Relaxed structures from a DFT study of an ordered monolayer of the amine C10H6F17N (R-NH2 → RNH2*, R = 1H,1H,2H,2H-perfluorodecyl) on bare monoclinic ZrO2(-111)

They can include metastable forms, forms that only their symmetry keeps from distorting, and reference structures, such as a clean host or a free molecule. Many lattices were held, and may come from another functional. Learned potentials proposed many of the starting structures, and made any amorphous part.

A slab (30 C, 51 F, 18 H, 3 N, 48 O and 24 Zr atoms), relaxed in rev-vdW-DF2 with the first 24 atoms held:
174
Lattice="6.9894 11.1149 0 -5.6504 3.705 0 0 0 42" pbc="T T F"
O -3.968 3.232 1
O 2.352 6.937 1
O -0.619 7.852 1.446
O 5.701 11.557 1.446
O -1.214 4.237 1.537
O -0.545 11.647 1.537
Zr -2.443 2.347 1.899
O 2.582 4.364 1.927
Zr -1.773 9.757 1.899
O 3.251 11.774 1.927
O -3.85 5.732 2.142
O 2.47 9.437 2.142
Zr -1.819 6.304 2.155
Zr 4.501 10.009 2.155
Zr 0.657 3.833 2.431
Zr -5.062 4.058 2.428
Zr 1.258 7.763 2.428
Zr 1.326 11.243 2.431
O 0.226 5.848 2.948
O 0.895 13.258 2.948
O -0.562 2.257 3.149
O 0.108 9.667 3.149
O -3.377 3.098 3.498
O 2.943 6.803 3.498
O -1.896 6.628 4.145
O 4.427 10.342 4.147
O 1.034 3.9 4.524
O 1.709 11.318 4.522
O -5.4 4.007 4.747
O 0.916 7.711 4.735
Zr -0.108 5.764 5.061
Zr 0.565 13.18 5.062
Zr -0.273 2.279 5.338
O -1.383 4.163 5.323
O 4.932 7.875 5.292
Zr 0.397 9.689 5.302
Zr -3.365 3.573 5.545
Zr 2.954 7.282 5.528
O -2.249 1.721 5.562
O -1.574 9.13 5.562
Zr -2.863 7.543 5.772
Zr 3.457 11.253 5.781
O -3.856 5.576 6.127
O 2.459 9.279 6.111
O 1.643 5.683 6.309
O 2.315 13.094 6.331
O -1.073 6.718 6.638
O 5.256 10.434 6.644
O -0.315 2.555 7.412
O 0.375 10.029 7.359
O 3.24 7.305 7.717
O -3.085 3.599 7.76
O -3.193 7.439 7.887
O 3.117 11.124 7.895
Zr -4.217 5.488 8.412
Zr 2.119 9.191 8.387
Zr 2.034 5.73 8.493
Zr 2.71 13.125 8.531
O 0.023 5.166 8.64
Zr -1.142 6.977 8.622
Zr 5.191 10.664 8.63
O 0.7 12.559 8.614
O 0.905 7.53 8.799
Zr -0.532 10.907 8.916
Zr -1.207 3.524 9.014
O -5.395 3.799 8.951
O -2.326 1.544 9.291
O -1.658 9.011 9.298
O 3.981 9.142 9.428
O -2.337 5.47 9.452
O 0.496 2.792 9.885
O 1.077 10.121 9.873
H 1.89 11.5 10.605
H 1.319 4.436 10.823
N 1.68 5.412 10.874
H -0.208 6.268 10.934
N 2.265 12.455 10.863
H 6.044 9.645 11.022
H 2.594 5.405 11.34
N -1.824 3.389 11.416
H 1.098 7.36 11.429
H 3.121 12.298 11.405
H -2.848 3.364 11.468
C 0.726 6.327 11.512
H -1.681 1.33 11.713
C 1.261 13.166 11.673
H -0.163 2.202 11.789
H -1.563 4.287 11.839
F -0.88 11.149 11.801
H 1.659 14.154 11.95
C -1.214 2.24 12.121
F -1.708 7.118 12.598
F 4.185 9.439 12.575
C 4.965 8.334 12.853
C 0.775 12.42 12.946
H 0.028 4.94 13.03
C 0.383 5.982 12.963
H 1.356 11.498 13.105
C -0.688 6.911 13.516
H 1.258 6.063 13.621
C -1.247 2.237 13.657
F 3.461 6.669 13.71
F -3.499 3.024 13.79
F -0.151 8.145 13.801
F 3.83 11.952 13.836
H 0.9 13.042 13.846
H -0.622 1.402 14.02
H -0.817 3.16 14.074
C 4.366 7.612 14.126
C -2.624 2.046 14.249
F -2.092 5.247 14.391
F 2.546 9.09 14.554
C -1.34 6.324 14.801
F -0.264 10.674 14.772
F 2.465 4.126 14.859
C 3.636 8.538 15.159
F 4.51 9.529 15.52
F -0.325 5.868 15.595
C -2.25 7.247 15.672
C -2.639 2.063 15.814
F 2.171 14.149 16
F 2.344 6.763 16.086
F 2.348 11.942 16.135
F -1.998 3.2 16.232
F -3.954 5.681 16.216
F -1.465 8.216 16.22
F 5.085 12.104 16.239
C 3.148 7.802 16.466
C 2.935 13.125 16.489
C -3.01 6.469 16.816
F 1.304 9.296 16.821
F 4.235 7.31 17.123
F 1.006 4.423 17.207
F -2.114 5.681 17.472
C 2.338 8.697 17.477
C 1.92 3.664 17.876
F 3.189 9.655 17.95
C 2.948 13.25 18.058
F 0.833 6.997 18.227
F 6.343 10.342 18.168
F 0.296 1.996 18.443
F -3.528 3.356 18.385
F 1.044 11.873 18.425
F -2.806 8.181 18.465
F 3.764 12.283 18.566
C 1.735 7.909 18.701
C 1.525 13.114 18.717
C 1.173 2.875 19.015
F -0.046 9.44 19.12
F -0.61 4.44 19.3
F 2.744 7.252 19.343
F -3.552 5.888 19.74
C 0.983 8.799 19.746
C 0.36 3.783 19.998
F 1.852 9.718 20.261
C 1.508 13.307 20.278
F 4.901 10.377 20.439
F -5.044 3.453 20.568
F 1.205 4.695 20.563
F -0.574 7.147 20.551
F -0.406 11.897 20.618
F -1.258 2.141 20.688
F 2.365 12.408 20.841
C 5.742 9.423 20.932
C 0.36 8.033 20.961
C -0.361 3.033 21.168
F 1.308 7.386 21.67
F -0.237 8.943 21.765
F -1.023 3.952 21.907
F 0.521 2.392 21.961
C 5.716 9.539 22.492
F 4.436 9.393 22.903
F 6.167 10.745 22.899
F 0.815 12.277 23.061

A slab (30 C, 51 F, 18 H, 3 N, 48 O and 24 Zr atoms), relaxed in rev-vdW-DF2 with the first 24 atoms held:
174
Lattice="6.9894 11.1149 0 -5.6504 3.705 0 0 0 42" pbc="T T F"
O -3.968 3.232 1
O 2.352 6.937 1
O -0.619 7.852 1.446
O 5.701 11.557 1.446
O -1.214 4.237 1.537
O -0.545 11.647 1.537
Zr -2.443 2.347 1.899
O 2.582 4.364 1.927
Zr -1.773 9.757 1.899
O 3.251 11.774 1.927
O -3.85 5.732 2.142
O 2.47 9.437 2.142
Zr -1.819 6.304 2.155
Zr 4.501 10.009 2.155
Zr 0.657 3.833 2.431
Zr -5.062 4.058 2.428
Zr 1.258 7.763 2.428
Zr 1.326 11.243 2.431
O 0.226 5.848 2.948
O 0.895 13.258 2.948
O -0.562 2.257 3.149
O 0.108 9.667 3.149
O -3.377 3.098 3.498
O 2.943 6.803 3.498
O -1.894 6.636 4.144
O 4.428 10.347 4.15
O 1.034 3.903 4.524
O 1.711 11.319 4.522
O 0.916 7.712 4.734
O -5.402 4.006 4.751
Zr -0.111 5.764 5.06
Zr 0.567 13.182 5.064
Zr -0.272 2.281 5.34
O -1.386 4.163 5.31
O 4.93 7.877 5.282
Zr 0.398 9.69 5.293
Zr -3.365 3.575 5.548
Zr 2.953 7.284 5.525
O -2.247 1.72 5.571
O -1.571 9.132 5.573
Zr -2.866 7.545 5.771
Zr 3.459 11.252 5.785
O -3.855 5.579 6.121
O 2.461 9.281 6.112
O 1.64 5.686 6.309
O 2.316 13.09 6.335
O -1.082 6.706 6.64
O 5.253 10.426 6.655
O 0.392 10.057 7.344
O -0.306 2.582 7.41
O 3.24 7.314 7.711
O -3.08 3.604 7.759
O -3.197 7.45 7.884
O 3.122 11.123 7.91
Zr -4.22 5.496 8.417
Zr 2.119 9.198 8.384
Zr 2.026 5.738 8.493
Zr 2.723 13.132 8.532
Zr -1.151 6.985 8.62
Zr 5.198 10.663 8.643
O 0.705 12.564 8.628
O 0.029 5.181 8.68
O 0.893 7.55 8.743
O -5.392 3.799 8.944
Zr -0.539 10.918 8.883
Zr -1.203 3.525 9.03
O -2.304 1.555 9.289
O -1.67 9.022 9.299
O -2.34 5.48 9.449
O 3.977 9.129 9.449
O 0.495 2.786 9.888
O 1.038 10.105 9.881
H 1.957 11.442 10.541
N 2.328 12.39 10.822
N 1.687 5.597 10.909
H 1.343 4.619 10.951
H -0.234 6.379 10.989
H 0.52 13.422 11.039
H 1.047 7.576 11.263
H 3.197 12.228 11.342
N -1.781 3.496 11.442
H 2.606 5.628 11.366
H -2.802 3.535 11.544
C 0.73 6.547 11.496
C 1.326 13.037 11.683
H -1.455 4.405 11.792
H -1.693 1.454 11.882
H -0.15 2.289 11.88
C -1.196 2.378 12.216
H 0.223 11.227 12.214
H 1.781 13.904 12.187
F -1.592 7.511 12.6
F 4.321 9.639 12.746
C 0.701 12.085 12.718
C 0.5 6.374 12.999
H 0.201 5.335 13.217
H 1.47 11.684 13.397
C -0.577 7.32 13.527
C 5.323 9.118 13.546
H 1.417 6.571 13.575
C -1.218 2.49 13.747
F -0.048 8.564 13.796
F -3.417 3.419 13.911
F 3.817 7.341 13.988
F 3.776 12.33 13.967
H -0.758 3.43 14.091
H -0.616 1.664 14.164
F 5.931 10.199 14.17
C -2.598 2.391 14.362
F -1.949 5.637 14.418
C 4.63 8.241 14.643
F 2.545 4.528 14.818
C -1.236 6.746 14.815
F 2.799 9.705 15.027
F -0.053 11.245 15.305
F -0.219 6.339 15.631
C -2.185 7.657 15.656
C 3.775 9.022 15.7
C -2.577 2.428 15.928
F -3.91 6.097 16.14
F -4.726 3.417 16.191
F 2.299 7.214 16.228
F -1.431 8.638 16.222
F -1.944 3.584 16.307
F 4.598 9.905 16.333
F 2.406 12.316 16.271
F -1.815 1.376 16.352
C 3.014 13.483 16.638
C -2.966 6.857 16.774
C 3.1 8.15 16.821
F 1.201 9.555 17.137
F 1.04 4.789 17.206
F -2.083 6.042 17.416
F 4.086 7.519 17.516
C 2.223 8.979 17.834
C 1.961 4.022 17.856
C 3.055 13.548 18.21
F 0.386 2.296 18.393
F 3.005 9.955 18.378
F 6.495 10.736 18.389
F 2.88 4.827 18.462
F 0.748 7.223 18.492
F -3.37 3.622 18.577
F 1.081 12.241 18.558
F 3.837 12.533 18.671
C 1.634 13.446 18.886
C 1.228 3.197 18.98
C 1.601 8.152 19.019
F -0.624 4.675 19.274
F -0.185 9.696 19.402
F -3.481 6.232 19.705
F 2.601 7.516 19.694
C 0.381 4.068 19.967
C 0.8 9.014 20.054
F 1.186 5.021 20.524
C 1.642 13.57 20.453
F 1.653 9.899 20.646
F 5.017 10.622 20.573
F -1.114 2.325 20.684
F -0.808 7.347 20.728
F -4.856 3.684 20.792
F -0.252 12.161 20.868
F 2.465 12.613 20.97
C -0.29 3.29 21.148
C 5.876 9.71 21.115
C 0.108 8.217 21.211
F -1.022 4.172 21.866
F 1.015 7.543 21.948
F 0.635 2.735 21.957
F -0.525 9.107 22.008
C 5.845 9.913 22.666
F 6.2 11.172 23.002
F 4.582 9.693 23.093
F 1.02 12.746 23.284

A slab (30 C, 51 F, 18 H, 3 N, 48 O and 24 Zr atoms), relaxed in rev-vdW-DF2 with the first 24 atoms held:
174
Lattice="6.9894 11.1149 0 -5.6504 3.705 0 0 0 42" pbc="T T F"
O -3.968 3.232 1
O 2.352 6.937 1
O -0.619 7.852 1.446
O 5.701 11.557 1.446
O -1.214 4.237 1.537
O -0.545 11.647 1.537
Zr -2.443 2.347 1.899
O 2.582 4.364 1.927
Zr -1.773 9.757 1.899
O 3.251 11.774 1.927
O -3.85 5.732 2.142
O 2.47 9.437 2.142
Zr -1.819 6.304 2.155
Zr 4.501 10.009 2.155
Zr 0.657 3.833 2.431
Zr -5.062 4.058 2.428
Zr 1.258 7.763 2.428
Zr 1.326 11.243 2.431
O 0.226 5.848 2.948
O 0.895 13.258 2.948
O -0.562 2.257 3.149
O 0.108 9.667 3.149
O -3.377 3.098 3.498
O 2.943 6.803 3.498
O -1.896 6.649 4.14
O 4.44 10.349 4.159
O 1.031 3.911 4.514
O 1.724 11.321 4.536
O -5.407 4.002 4.745
O 0.915 7.716 4.751
Zr -0.106 5.78 5.055
Zr 0.55 13.175 5.083
Zr -0.278 2.28 5.294
O -1.396 4.175 5.268
O 4.924 7.869 5.253
Zr 0.404 9.707 5.33
Zr -3.363 3.597 5.517
Zr 2.959 7.28 5.542
O -2.247 1.72 5.587
O -1.564 9.131 5.589
Zr -2.869 7.552 5.765
Zr 3.497 11.217 5.808
O -3.884 5.598 6.102
O 2.469 9.278 6.116
O 1.639 5.679 6.309
O 2.315 13.081 6.334
O -1.102 6.703 6.633
O 5.269 10.354 6.729
O -0.323 2.632 7.355
O 0.408 10.142 7.377
O -3.098 3.659 7.674
O 3.264 7.283 7.732
O -3.217 7.435 7.891
O 3.155 11.157 7.929
Zr -4.24 5.527 8.401
Zr 2.118 9.192 8.384
Zr 2.674 13.174 8.407
Zr 2.043 5.738 8.489
O 0.003 5.175 8.611
Zr -1.156 6.967 8.616
O -5.421 3.872 8.811
O 0.892 7.517 8.752
Zr 5.151 10.719 8.81
Zr -1.251 3.552 8.873
Zr -0.5 10.934 9.043
O 0.791 12.619 8.992
O -1.657 8.965 9.296
O -2.482 1.723 9.383
O -2.373 5.438 9.448
O 3.973 9.112 9.41
O 0.338 2.776 9.88
O 1.128 10.034 9.871
H 1.1 4.32 10.601
N 1.542 5.251 10.809
H 0.176 6.867 10.863
N 5.556 10.634 11.197
H 0.616 13.597 11.172
H -1.255 9.649 11.309
H -0.413 1.359 11.373
H 2.374 5.044 11.367
N -0.865 10.581 11.507
H -1.089 4.78 11.591
C 0.621 6.131 11.555
H 4.712 10.201 11.585
H 0.118 10.425 11.762
H 4.167 12.9 11.915
C -0.962 0.66 12.026
H 3.127 8.039 12.048
F -2.218 6.987 12.185
C -0.468 5.355 12.297
H 1.198 6.737 12.267
C 4.026 7.612 12.523
C -2.114 1.426 12.68
H -0.273 0.309 12.812
H 4.64 8.461 12.863
H -0.009 4.653 13.009
F 3.228 10.847 13.046
C -1.4 6.276 13.055
H -1.693 2.302 13.198
F -3.104 4.648 13.303
H 3.006 5.908 13.45
C 3.633 6.765 13.75
C 4.112 11.707 13.698
F -0.687 7.221 13.762
C -2.312 5.488 14.047
F 2.34 13.246 14.005
F 1.86 8.313 14.091
F 1.488 3.254 14.214
H -1.126 10.064 14.256
F 4.98 10.913 14.415
C 2.861 7.614 14.746
C 3.277 12.541 14.723
F -1.474 4.729 14.816
C -3.227 6.328 14.998
F -2.854 2.313 15.318
F 1.378 5.86 15.336
F 3.707 8.544 15.311
F 1.68 10.863 15.26
F -4.819 4.626 15.468
F -2.457 7.266 15.614
C 2.192 6.811 15.907
C 2.547 11.738 15.859
C -3.975 5.495 16.104
F 0.346 8.286 16.233
F 0.76 13.276 16.211
F -0.115 3.312 16.408
F 3.191 6.177 16.589
F 3.489 11.046 16.556
F -3.05 4.797 16.816
C 1.335 7.646 16.925
C 1.729 12.602 16.891
C 0.842 2.649 17.118
F -0.173 5.89 17.503
F 2.159 8.572 17.497
F 0.211 10.855 17.47
F 2.585 13.496 17.47
F -0.71 0.925 17.683
F 1.681 3.55 17.705
C 1.048 11.771 18.042
C 0.659 6.812 18.076
C 0.134 1.832 18.26
F -1.18 8.292 18.399
F 4.865 9.56 18.392
F -1.679 3.355 18.541
F 2.024 11.123 18.74
F 1.641 6.169 18.767
F -4.565 4.881 18.985
C -0.189 7.664 19.093
C 0.208 12.62 19.067
C -0.704 2.713 19.245
F 1.034 13.542 19.648
F -1.695 5.912 19.687
F 4.366 7.145 19.663
F 0.63 8.596 19.662
F 0.122 3.631 19.826
F 4.67 12.178 19.918
C -0.857 6.835 20.249
C -0.454 11.784 20.216
C -1.422 1.949 20.406
F -2.66 8.376 20.611
F 3.304 9.516 20.615
F 0.123 6.193 20.949
F 0.519 11.158 20.937
F -0.537 1.304 21.192
F -2.083 2.862 21.155
C 4.331 8.897 21.233
C -1.697 7.673 21.273
F -3.338 5.988 21.806
F -0.874 8.545 21.923
F 5.077 9.815 21.883
F 3.826 8.029 22.141
C -2.431 6.82 22.364
F -1.555 6.093 23.09
F -3.081 7.671 23.191

A slab (10 C, 17 F, 6 H, 1 N, 24 O and 12 Zr atoms), relaxed in rev-vdW-DF2 with the first 12 atoms held:
70
Lattice="6.3199 3.705 0 -5.6504 3.705 0 0 0 42" pbc="T T F"
O -3.968 3.232 1
O 5.032 4.147 1.446
O -1.214 4.237 1.537
Zr -2.443 2.347 1.899
O 2.582 4.364 1.927
O 1.8 2.027 2.142
Zr 3.832 2.599 2.155
Zr 0.589 0.353 2.428
Zr 0.657 3.833 2.431
O 0.226 5.848 2.948
O -0.562 2.257 3.149
O -3.377 3.098 3.498
O 3.758 2.94 4.149
O 1.038 3.905 4.521
O 0.248 0.301 4.742
Zr -0.11 5.768 5.066
Zr -0.271 2.28 5.301
O -1.39 4.17 5.292
Zr -3.369 3.575 5.538
O -2.242 1.722 5.571
Zr 2.787 3.843 5.786
O 1.794 1.874 6.119
O 1.641 5.678 6.321
O 4.575 3.014 6.656
O -0.284 2.629 7.358
O -3.091 3.605 7.725
O 2.457 3.731 7.916
Zr 1.449 1.791 8.403
Zr 2.033 5.74 8.532
Zr 4.509 3.259 8.646
O 0.028 5.171 8.633
O -5.418 3.83 8.849
Zr -1.192 3.503 8.914
O -2.313 1.605 9.295
O -2.34 5.426 9.451
O 0.416 2.737 9.87
H 1.456 4.228 10.704
N 1.694 5.233 10.868
H 0.106 0.468 11.139
H -0.337 5.593 11.25
H 2.602 5.247 11.346
C 0.63 5.766 11.751
C 0.804 7.263 12.055
F -1.302 2.535 12.202
F 4.105 3.751 12.429
H -4.551 3.746 12.553
H 0.605 5.199 12.697
C 5.354 4.018 12.987
C -0.94 1.841 13.33
F 0.346 2.178 13.655
F -2.329 4.504 13.656
F 3.145 5.666 14.136
F 5.408 3.315 14.175
C -1.893 2.307 14.488
C -1.872 3.857 14.774
F -0.583 4.239 15.008
F 2.664 2.851 15.202
F -1.556 1.653 15.632
F -4.053 3.978 15.722
C -2.756 4.307 15.999
C 2.97 2.139 16.327
F 1.771 4.895 16.749
F -1.403 6.137 16.711
F 0.715 2.353 17.111
F -2.351 3.629 17.11
C 2.006 2.608 17.472
C 2.088 4.133 17.82
F 3.32 4.472 18.252
F 2.293 1.915 18.611
F 1.197 4.388 18.805

A slab (10 C, 17 F, 6 H, 1 N, 24 O and 12 Zr atoms), relaxed in rev-vdW-DF2 with the first 12 atoms held:
70
Lattice="6.3199 3.705 0 -5.6504 3.705 0 0 0 42" pbc="T T F"
O -3.968 3.232 1
O 5.032 4.147 1.446
O -1.214 4.237 1.537
Zr -2.443 2.347 1.899
O 2.582 4.364 1.927
O 1.8 2.027 2.142
Zr 3.832 2.599 2.155
Zr 0.589 0.353 2.428
Zr 0.657 3.833 2.431
O 0.226 5.848 2.948
O -0.562 2.257 3.149
O -3.377 3.098 3.498
O 3.774 2.973 4.148
O 1.051 3.921 4.523
O 0.241 0.306 4.753
Zr -0.118 5.779 5.073
O -1.413 4.176 5.176
Zr -0.274 2.306 5.299
Zr -3.357 3.609 5.526
O -2.223 1.728 5.646
Zr 2.822 3.82 5.792
O 1.764 1.901 6.095
O 1.646 5.674 6.315
O 4.547 2.897 6.71
O -0.248 2.876 7.335
O -3.06 3.673 7.669
O 2.467 3.764 7.924
Zr 1.427 1.845 8.369
Zr 1.999 5.795 8.38
O 0.188 0.186 8.565
Zr 4.474 3.322 8.782
Zr -1.209 3.558 8.954
O 0.113 5.253 9.03
O -2.479 1.745 9.332
O -2.383 5.436 9.429
O 0.305 2.588 9.866
H -0.451 0.602 10.985
N 5.029 3.718 11.1
H 4.317 4.362 11.467
H 0.132 5.499 11.453
H 3.15 2.118 11.697
F -1.793 3.461 11.891
C -0.398 6.284 12.016
C -1.758 5.776 12.511
H 0.226 6.571 12.876
C -1.7 4.338 12.973
F 2.768 5.54 13.222
H 3.535 2.695 13.344
F -4.03 4.42 13.441
F -0.505 4.052 13.598
C -2.842 3.978 13.97
C -3.011 2.456 14.32
F -1.785 1.906 14.563
F 1.872 3.652 14.813
F -2.594 4.68 15.119
F 1.146 6.4 15.279
C 2.377 5.875 15.56
C 2.231 4.352 15.928
F 0.515 1.876 16.318
F 3.454 3.911 16.349
F -0.05 4.498 16.639
F -3.433 2.798 16.657
C 1.171 4.05 17.052
C 1.021 2.529 17.405
F 2.24 2.004 17.719
F 1.531 4.725 18.183
F -1.157 2.747 18.416
C 0.071 2.22 18.611
F -0.048 0.875 18.715
F 0.578 2.7 19.765

A slab (10 C, 17 F, 6 H, 1 N, 24 O and 12 Zr atoms), relaxed in rev-vdW-DF2 with the first 12 atoms held:
70
Lattice="6.3199 3.705 0 -5.6504 3.705 0 0 0 42" pbc="T T F"
O -3.968 3.232 1
O 5.032 4.147 1.446
O -1.214 4.237 1.537
Zr -2.443 2.347 1.899
O 2.582 4.364 1.927
O 1.8 2.027 2.142
Zr 3.832 2.599 2.155
Zr 0.589 0.353 2.428
Zr 0.657 3.833 2.431
O 0.226 5.848 2.948
O -0.562 2.257 3.149
O -3.377 3.098 3.498
O 3.756 2.935 4.151
O 1.037 3.905 4.52
O 0.246 0.299 4.741
Zr -0.111 5.767 5.066
Zr -0.272 2.278 5.3
O -1.389 4.169 5.302
Zr -3.37 3.574 5.536
O -2.244 1.722 5.569
Zr 2.787 3.839 5.788
O 1.791 1.874 6.115
O 1.642 5.674 6.32
O 4.58 3.021 6.658
O -0.285 2.613 7.361
O -3.105 3.614 7.722
O 2.45 3.716 7.917
Zr 1.439 1.783 8.41
Zr 2.03 5.73 8.521
O 0.02 5.163 8.617
Zr 4.513 3.255 8.651
Zr -1.205 3.5 8.907
O -5.413 3.813 8.896
O -2.315 1.61 9.259
O -2.347 5.428 9.46
O 0.388 2.728 9.881
H 1.376 4.127 10.633
N 1.71 5.104 10.821
H -0.231 5.815 11.178
H -4.828 4.039 11.342
H 2.626 5.033 11.282
C 0.725 5.732 11.724
F 4.797 4.606 12.038
C -5.12 3.404 12.195
H 0.531 5.088 12.596
C -0.572 0.427 12.932
H -4.252 3.3 12.868
F 0.826 2.357 13.045
F -1.578 3.376 13.279
C -0.057 1.622 13.791
F 5.077 3.282 13.79
C -1.166 2.596 14.33
F 0.625 1.08 14.848
F -2.235 1.866 14.767
F 0.384 4.25 15.03
F -2.279 5.25 14.975
C -0.688 3.539 15.496
C -1.786 4.532 16.024
F -0.291 2.775 16.551
F 2.836 3.594 16.58
F -2.794 3.784 16.565
F -0.25 6.275 16.605
C -1.28 5.542 17.12
C 3.274 2.837 17.629
F 2.223 2.135 18.142
F -0.821 4.83 18.191
F 4.779 4.593 18.306
C 3.75 3.833 18.74
F 2.713 4.646 19.047
F 4.129 3.174 19.855
